Computed values

PET-OMat-S (machine-learned potential) gives Co₂Pt₄AuNi (space group #99) a formation energy of -0.06 eV/atom.

PET-OMat-S (machine-learned potential) gives Mn₅B₂ (space group #15) a formation energy of -0.31 eV/atom.

PET-OMAD-S (machine-learned potential) predicts that V₅Nb₃ (space group #123) has a formation energy of 0.05 eV/atom.

DFT-r2SCAN gives BaZn (space group #62) (remark: doubtful: it includes the strain energy of another functional's geometry) a formation energy of -0.17 eV/atom.